Formula & Symmetry & Case & Functional & Remark & Formation energy [eV] \\
\hline
ordered CaGa₀.₅Al₀.₅ & No. 63 & neutral aluminum vacancy, 32-atom supercell, elemental reference states & AM05 & doubtful: it includes the strain energy of another functional's geometry & 1.3 \\
Au₂CuSn₄ & No. 12 & neutral copper-on-tin antisite defect (5-fold site), 28-atom supercell, elemental reference states & PBEsol & - & 1.3 \\